Computed values

## (11$\bar{2}$0) KLaSSe surface (R3m), 10.8 Å thick
hybrid DFT (HSE06) results
specific surface energy: 0.6 J/m2

## Ba2AuCu, (11-20) film, about 9 Å thick, with Hg for the outermost Au
N12-SX results
work function φ: 2.4 eV